First-principles data

- Rh5Si3 [Pbam], r²SCAN geometry, c < a < b setting: LAK + Boltzmann transport with a constant relaxation time (remark: the same calculation in r2SCAN missed its lab check on Hall coefficients for a constant mean free path) low-field Hall coefficient R0 for H ∥ a at T = 295 K 1.13 ×10⁻¹⁰ m³/C, ordinary low-field Hall coefficient RH for B ∥ b at 295 K (negative for electrons) 1.83 ×10⁻¹⁰ m³/C, initial slope dρ_H/dB of the ordinary Hall resistivity at 295 K for B ∥ c (negative if electron-like) 0.356 ×10⁻¹⁰ m³/C, directional mean of the ordinary Hall coefficient for ωcτ ≪ 1 at 295 K (RH < 0 for electrons) 1.10 ×10⁻¹⁰ m³/C
- ScNi [Pm-3m], after r2SCAN structural relaxation: r2SCAN + Boltzmann transport with a constant relaxation time (remark: this method missed its lab check on Hall coefficients for a constant mean free path) normal Hall coefficient at 295 K (low field, negative for n-type conduction) -0.334 ×10⁻¹⁰ m³/C
- LiRh2Si2 [P4/mbm], r2SCAN structure: PBEsol + Boltzmann transport with a constant mean free path (remark: the same calculation in r2SCAN missed its lab check; the mean Hall coefficient's sign depends on the scattering that is assumed) low-field Hall coefficient R0 for H ∥ a at T = 295 K 1.96 ×10⁻¹⁰ m³/C, initial slope dρ_H/dB of the ordinary Hall resistivity at 295 K for B ∥ c (negative if electron-like) -2.81 ×10⁻¹⁰ m³/C, directional mean of the ordinary Hall coefficient for ωcτ ≪ 1 at 295 K (RH < 0 for electrons) 0.369 ×10⁻¹⁰ m³/C
- Li2IrGa [F-43m], after r2SCAN structural relaxation: LAK + Boltzmann transport with a constant mean free path (remark: the same calculation in r2SCAN missed its lab check; the mean Hall coefficient's sign depends on the scattering that is assumed) normal Hall coefficient at 295 K (low field, negative for n-type conduction) -0.456 ×10⁻¹⁰ m³/C
- Cu5As2 [Ibam], r2SCAN structure, axes c < a < b: HSE06 + Boltzmann transport with a constant relaxation time (remark: the same calculation in r2SCAN missed its lab check on Hall coefficients for a constant mean free path) low-field Hall coefficient R0 for H ∥ a at T = 295 K 0.355 ×10⁻¹⁰ m³/C, ordinary low-field Hall coefficient RH for B ∥ b at 295 K (negative for electrons) 0.528 ×10⁻¹⁰ m³/C, initial slope dρ_H/dB of the ordinary Hall resistivity at 295 K for B ∥ c (negative if electron-like) 1.31 ×10⁻¹⁰ m³/C, directional mean of the ordinary Hall coefficient for ωcτ ≪ 1 at 295 K (RH < 0 for electrons) 0.732 ×10⁻¹⁰ m³/C
- LuPt2Si2 [I4/mmm], after r2SCAN structural relaxation: HSE06 + Boltzmann transport with a constant relaxation time (remark: the same calculation in r2SCAN missed its lab check on Hall coefficients for a constant mean free path; a component's sign depends on the scattering that is assumed) low-field Hall coefficient R0 for H ∥ a at T = 295 K 1.61 ×10⁻¹⁰ m³/C, initial slope dρ_H/dB of the ordinary Hall resistivity at 295 K for B ∥ c (negative if electron-like) -1.14 ×10⁻¹⁰ m³/C, directional mean of the ordinary Hall coefficient for ωcτ ≪ 1 at 295 K (RH < 0 for electrons) 0.694 ×10⁻¹⁰ m³/C
- Pu2C3-type La2C3, after r2SCAN structural relaxation: LAK + Boltzmann transport with a constant mean free path (remark: the same calculation in r2SCAN missed its lab check) normal Hall coefficient at 295 K (low field, negative for n-type conduction) -0.814 ×10⁻¹⁰ m³/C
- Y3Pd4 [R-3], after r2SCAN structural relaxation: r2SCAN with spin–orbit coupling + Boltzmann transport with a constant relaxation time (remark: the same calculation in r2SCAN missed its lab check on Hall coefficients for a constant mean free path; the mean Hall coefficient's sign depends on the scattering that is assumed) low-field Hall coefficient R0 for H ∥ a at T = 295 K -1.65 ×10⁻¹⁰ m³/C, initial slope dρ_H/dB of the ordinary Hall resistivity at 295 K for B ∥ c (negative if electron-like) 0.174 ×10⁻¹⁰ m³/C, directional mean of the ordinary Hall coefficient for ωcτ ≪ 1 at 295 K (RH < 0 for electrons) -1.04 ×10⁻¹⁰ m³/C
- LaPd2Al3 [P6/mmm], after r2SCAN structural relaxation: PBEsol + Boltzmann transport with a constant mean free path (remark: the same calculation in r2SCAN missed its lab check) low-field Hall coefficient R0 for H ∥ a at T = 295 K 0.287 ×10⁻¹⁰ m³/C, initial slope dρ_H/dB of the ordinary Hall resistivity at 295 K for B ∥ c (negative if electron-like) 1.45 ×10⁻¹⁰ m³/C, directional mean of the ordinary Hall coefficient for ωcτ ≪ 1 at 295 K (RH < 0 for electrons) 0.673 ×10⁻¹⁰ m³/C
- Sc2Au2Sn [P4/mbm], after r2SCAN structural relaxation: r2SCAN with spin–orbit coupling + Boltzmann transport with a constant relaxation time (remark: the same calculation in r2SCAN missed its lab check on Hall coefficients for a constant mean free path; so anisotropic that a polycrystal's value can lie far from the mean) low-field Hall coefficient R0 for H ∥ a at T = 295 K -1.38 ×10⁻¹⁰ m³/C, initial slope dρ_H/dB of the ordinary Hall resistivity at 295 K for B ∥ c (negative if electron-like) 5.78 ×10⁻¹⁰ m³/C, directional mean of the ordinary Hall coefficient for ωcτ ≪ 1 at 295 K (RH < 0 for electrons) 1.00 ×10⁻¹⁰ m³/C
- SrCu2Si2 [I4/mmm], after r2SCAN structural relaxation: HSE06 + Boltzmann transport with a constant relaxation time (remark: the same calculation in r2SCAN missed its lab check on Hall coefficients for a constant mean free path) low-field Hall coefficient R0 for H ∥ a at T = 295 K 0.537 ×10⁻¹⁰ m³/C, initial slope dρ_H/dB of the ordinary Hall resistivity at 295 K for B ∥ c (negative if electron-like) -0.012 ×10⁻¹⁰ m³/C, directional mean of the ordinary Hall coefficient for ωcτ ≪ 1 at 295 K (RH < 0 for electrons) 0.354 ×10⁻¹⁰ m³/C
- Hf5Si3 [P6_3/mcm], after r2SCAN structural relaxation: r2SCAN with spin–orbit coupling + Boltzmann transport with a constant mean free path (remark: the same calculation in r2SCAN missed its lab check; the mean Hall coefficient's sign depends on the scattering that is assumed) low-field Hall coefficient R0 for H ∥ a at T = 295 K -1.43 ×10⁻¹⁰ m³/C, initial slope dρ_H/dB of the ordinary Hall resistivity at 295 K for B ∥ c (negative if electron-like) -1.30 ×10⁻¹⁰ m³/C, directional mean of the ordinary Hall coefficient for ωcτ ≪ 1 at 295 K (RH < 0 for electrons) -1.39 ×10⁻¹⁰ m³/C
- ZrNiBi [F-43m], after r2SCAN structural relaxation: LAK + Boltzmann transport with a constant mean free path (remark: the same calculation in r2SCAN missed its lab check) normal Hall coefficient at 295 K (low field, negative for n-type conduction) -2.45 ×10⁻¹⁰ m³/C
- LuZn3 [Pnma], crystal structure from r2SCAN, cell edges b, a, c in order of increasing length: PBEsol + Boltzmann transport with a constant mean free path (remark: the same calculation in r2SCAN missed its lab check; a component's sign depends on the scattering that is assumed) low-field Hall coefficient R0 for H ∥ a at T = 295 K 2.44 ×10⁻¹⁰ m³/C, ordinary low-field Hall coefficient RH for B ∥ b at 295 K (negative for electrons) 0.063 ×10⁻¹⁰ m³/C, initial slope dρ_H/dB of the ordinary Hall resistivity at 295 K for B ∥ c (negative if electron-like) 5.95 ×10⁻¹⁰ m³/C, directional mean of the ordinary Hall coefficient for ωcτ ≪ 1 at 295 K (RH < 0 for electrons) 2.82 ×10⁻¹⁰ m³/C
- Y2Ni2Ga [Immm], r2SCAN structure, axes a < b < c: r2SCAN with spin–orbit coupling + Boltzmann transport with a constant relaxation time (remark: the same calculation in r2SCAN missed its lab check on Hall coefficients for a constant mean free path; a component's sign depends on the scattering that is assumed; so anisotropic that a polycrystal's value can lie far from the mean) low-field Hall coefficient R0 for H ∥ a at T = 295 K -0.699 ×10⁻¹⁰ m³/C, ordinary low-field Hall coefficient RH for B ∥ b at 295 K (negative for electrons) 3.80 ×10⁻¹⁰ m³/C, initial slope dρ_H/dB of the ordinary Hall resistivity at 295 K for B ∥ c (negative if electron-like) 3.75 ×10⁻¹⁰ m³/C, directional mean of the ordinary Hall coefficient for ωcτ ≪ 1 at 295 K (RH < 0 for electrons) 2.29 ×10⁻¹⁰ m³/C
- CaRh2Si2 [I4/mmm], after r2SCAN structural relaxation: LAK + Boltzmann transport with a constant relaxation time (remark: the same calculation in r2SCAN missed its lab check on Hall coefficients for a constant mean free path; the mean Hall coefficient's sign depends on the scattering that is assumed) low-field Hall coefficient R0 for H ∥ a at T = 295 K 3.35 ×10⁻¹⁰ m³/C, initial slope dρ_H/dB of the ordinary Hall resistivity at 295 K for B ∥ c (negative if electron-like) 0.056 ×10⁻¹⁰ m³/C, directional mean of the ordinary Hall coefficient for ωcτ ≪ 1 at 295 K (RH < 0 for electrons) 2.25 ×10⁻¹⁰ m³/C
- epsilon1-Cu3Ge [Pmmn], r²SCAN meta-GGA geometry, axes labelled b, c, a from longest to shortest: PBEsol + Boltzmann transport with a constant relaxation time (remark: the same calculation in r2SCAN missed its lab check on Hall coefficients for a constant mean free path) low-field Hall coefficient R0 for H ∥ a at T = 295 K 1.34 ×10⁻¹⁰ m³/C, ordinary low-field Hall coefficient RH for B ∥ b at 295 K (negative for electrons) 0.505 ×10⁻¹⁰ m³/C, initial slope dρ_H/dB of the ordinary Hall resistivity at 295 K for B ∥ c (negative if electron-like) 1.01 ×10⁻¹⁰ m³/C, directional mean of the ordinary Hall coefficient for ωcτ ≪ 1 at 295 K (RH < 0 for electrons) 0.949 ×10⁻¹⁰ m³/C
- Pd2PbBi [Cmc2_1], crystal structure from r2SCAN, cell edges b, a, c in order of increasing length: PBEsol + Boltzmann transport with a constant relaxation time (remark: the same calculation in r2SCAN missed its lab check on Hall coefficients for a constant mean free path; a component's sign depends on the scattering that is assumed) low-field Hall coefficient R0 for H ∥ a at T = 295 K -3.99 ×10⁻¹⁰ m³/C, ordinary low-field Hall coefficient RH for B ∥ b at 295 K (negative for electrons) 0.499 ×10⁻¹⁰ m³/C, initial slope dρ_H/dB of the ordinary Hall resistivity at 295 K for B ∥ c (negative if electron-like) -0.749 ×10⁻¹⁰ m³/C, directional mean of the ordinary Hall coefficient for ωcτ ≪ 1 at 295 K (RH < 0 for electrons) -1.41 ×10⁻¹⁰ m³/C
- K2Au3 [Immm], r2SCAN structure, axes a < b < c: HSE06 + Boltzmann transport with a constant mean free path (remark: the same calculation in r2SCAN missed its lab check; a component's sign depends on the scattering that is assumed; so anisotropic that a polycrystal's value can lie far from the mean) low-field Hall coefficient R0 for H ∥ a at T = 295 K -4.95 ×10⁻¹⁰ m³/C, ordinary low-field Hall coefficient RH for B ∥ b at 295 K (negative for electrons) -6.02 ×10⁻¹⁰ m³/C, initial slope dρ_H/dB of the ordinary Hall resistivity at 295 K for B ∥ c (negative if electron-like) 0.280 ×10⁻¹⁰ m³/C, directional mean of the ordinary Hall coefficient for ωcτ ≪ 1 at 295 K (RH < 0 for electrons) -3.56 ×10⁻¹⁰ m³/C
- Nb5N6 [P6_3/mcm], after r2SCAN structural relaxation: HSE06 + Boltzmann transport with a constant relaxation time (remark: the same calculation in r2SCAN missed its lab check on Hall coefficients for a constant mean free path; a component's sign depends on the scattering that is assumed) low-field Hall coefficient R0 for H ∥ a at T = 295 K -7.69 ×10⁻¹⁰ m³/C, initial slope dρ_H/dB of the ordinary Hall resistivity at 295 K for B ∥ c (negative if electron-like) -0.268 ×10⁻¹⁰ m³/C, directional mean of the ordinary Hall coefficient for ωcτ ≪ 1 at 295 K (RH < 0 for electrons) -5.22 ×10⁻¹⁰ m³/C
- B2 RuAl [Pm-3m]: PBEsol + Boltzmann transport with electron-phonon scattering (remark: the same calculation in r2SCAN missed its lab check on Hall coefficients for a constant mean free path) normal Hall coefficient at 295 K (low field, negative for n-type conduction) 1.33 ×10⁻¹⁰ m³/C, μ_Hall (T = 295 K, e-ph scattering only) 21 cm²/Vs
- ε-Cu3Sn [Pmmn], r²SCAN meta-GGA geometry, axes labelled b, c, a from longest to shortest: LAK + Boltzmann transport with a constant mean free path (remark: the same calculation in r2SCAN missed its lab check) low-field Hall coefficient R0 for H ∥ a at T = 295 K 0.805 ×10⁻¹⁰ m³/C, ordinary low-field Hall coefficient RH for B ∥ b at 295 K (negative for electrons) 1.14 ×10⁻¹⁰ m³/C, initial slope dρ_H/dB of the ordinary Hall resistivity at 295 K for B ∥ c (negative if electron-like) 1.65 ×10⁻¹⁰ m³/C, directional mean of the ordinary Hall coefficient for ωcτ ≪ 1 at 295 K (RH < 0 for electrons) 1.20 ×10⁻¹⁰ m³/C
- Pd5As [C2/m], r²SCAN geometry, a < b < c setting: LAK + Boltzmann transport with a constant relaxation time (remark: the same calculation in r2SCAN missed its lab check on Hall coefficients for a constant mean free path) directional mean of the ordinary Hall coefficient for ωcτ ≪ 1 at 295 K (RH < 0 for electrons) -1.06 ×10⁻¹⁰ m³/C
- SrNi3Ge2 [P6_3/mmc], after r2SCAN structural relaxation: HSE06 + Boltzmann transport with a constant relaxation time (remark: the same calculation in r2SCAN missed its lab check on Hall coefficients for a constant mean free path; so anisotropic that a polycrystal's value can lie far from the mean) low-field Hall coefficient R0 for H ∥ a at T = 295 K 3.61 ×10⁻¹⁰ m³/C, initial slope dρ_H/dB of the ordinary Hall resistivity at 295 K for B ∥ c (negative if electron-like) 0.947 ×10⁻¹⁰ m³/C, directional mean of the ordinary Hall coefficient for ωcτ ≪ 1 at 295 K (RH < 0 for electrons) 2.72 ×10⁻¹⁰ m³/C
- Li2Ta3N5 [C2/m], r2SCAN-relaxed structure, b < c < a: r2SCAN + Boltzmann transport with a constant mean free path (remark: this method missed its lab check; so anisotropic that a polycrystal's value can lie far from the mean) directional mean of the ordinary Hall coefficient for ωcτ ≪ 1 at 295 K (RH < 0 for electrons) -4.49 ×10⁻¹⁰ m³/C
- D024 TiPt3 [P63/mmc], r2SCAN structure: r2SCAN with spin–orbit coupling + Boltzmann transport with a constant relaxation time (remark: the same calculation in r2SCAN missed its lab check on Hall coefficients for a constant mean free path) low-field Hall coefficient R0 for H ∥ a at T = 295 K 60.6 ×10⁻¹⁰ m³/C, initial slope dρ_H/dB of the ordinary Hall resistivity at 295 K for B ∥ c (negative if electron-like) 201 ×10⁻¹⁰ m³/C, directional mean of the ordinary Hall coefficient for ωcτ ≪ 1 at 295 K (RH < 0 for electrons) 107 ×10⁻¹⁰ m³/C
- La5Cu4P4O4Cl2 [I4/mmm], after r2SCAN structural relaxation: r2SCAN + Boltzmann transport with a constant mean free path (remark: this method missed its lab check; a component's sign depends on the scattering that is assumed; may not be converged; so anisotropic that a polycrystal's value can lie far from the mean; numerically unsure, as it hardly conducts in one direction) low-field Hall coefficient R0 for H ∥ a at T = 295 K 73.0 ×10⁻¹⁰ m³/C, initial slope dρ_H/dB of the ordinary Hall resistivity at 295 K for B ∥ c (negative if electron-like) 8.48 ×10⁻¹⁰ m³/C, directional mean of the ordinary Hall coefficient for ωcτ ≪ 1 at 295 K (RH < 0 for electrons) 51.5 ×10⁻¹⁰ m³/C
- BaCdGe [P6_3/mmc], after r2SCAN structural relaxation: LAK + Boltzmann transport with a constant mean free path (remark: the same calculation in r2SCAN missed its lab check; its Fermi surface is small, so slight doping could change this greatly; the mean Hall coefficient's sign depends on the scattering that is assumed; so anisotropic that a polycrystal's value can lie far from the mean) low-field Hall coefficient R0 for H ∥ a at T = 295 K -112 ×10⁻¹⁰ m³/C, initial slope dρ_H/dB of the ordinary Hall resistivity at 295 K for B ∥ c (negative if electron-like) 85.1 ×10⁻¹⁰ m³/C, directional mean of the ordinary Hall coefficient for ωcτ ≪ 1 at 295 K (RH < 0 for electrons) -46.1 ×10⁻¹⁰ m³/C
- InBi [P4/nmm], r2SCAN structure: r2SCAN + Boltzmann transport with a constant relaxation time (remark: this method missed its lab check on Hall coefficients for a constant mean free path; without dispersion, so weakly bound layers or chains may lie too far apart; the mean Hall coefficient's sign depends on the scattering that is assumed) low-field Hall coefficient R0 for H ∥ a at T = 295 K -9.04 ×10⁻¹⁰ m³/C, initial slope dρ_H/dB of the ordinary Hall resistivity at 295 K for B ∥ c (negative if electron-like) -4.80 ×10⁻¹⁰ m³/C, directional mean of the ordinary Hall coefficient for ωcτ ≪ 1 at 295 K (RH < 0 for electrons) -7.63 ×10⁻¹⁰ m³/C
- NiAs-type CuSn, after r2SCAN structural relaxation: r2SCAN + Boltzmann transport with a constant mean free path (remark: this method missed its lab check) low-field Hall coefficient R0 for H ∥ a at T = 295 K -0.400 ×10⁻¹⁰ m³/C, initial slope dρ_H/dB of the ordinary Hall resistivity at 295 K for B ∥ c (negative if electron-like) -0.969 ×10⁻¹⁰ m³/C, directional mean of the ordinary Hall coefficient for ωcτ ≪ 1 at 295 K (RH < 0 for electrons) -0.590 ×10⁻¹⁰ m³/C
- Nb3B4 [Immm], r²SCAN geometry, a < b < c setting: r2SCAN with spin–orbit coupling + Boltzmann transport with a constant mean free path (remark: the same calculation in r2SCAN missed its lab check) low-field Hall coefficient R0 for H ∥ a at T = 295 K -2.48 ×10⁻¹⁰ m³/C, ordinary low-field Hall coefficient RH for B ∥ b at 295 K (negative for electrons) -0.076 ×10⁻¹⁰ m³/C, initial slope dρ_H/dB of the ordinary Hall resistivity at 295 K for B ∥ c (negative if electron-like) -1.33 ×10⁻¹⁰ m³/C, directional mean of the ordinary Hall coefficient for ωcτ ≪ 1 at 295 K (RH < 0 for electrons) -1.30 ×10⁻¹⁰ m³/C
- SrCu2As2 [I4/mmm], after r2SCAN structural relaxation: LAK + Boltzmann transport with a constant mean free path (remark: the same calculation in r2SCAN missed its lab check) low-field Hall coefficient R0 for H ∥ a at T = 295 K 6.25 ×10⁻¹⁰ m³/C, initial slope dρ_H/dB of the ordinary Hall resistivity at 295 K for B ∥ c (negative if electron-like) -0.102 ×10⁻¹⁰ m³/C, directional mean of the ordinary Hall coefficient for ωcτ ≪ 1 at 295 K (RH < 0 for electrons) 4.13 ×10⁻¹⁰ m³/C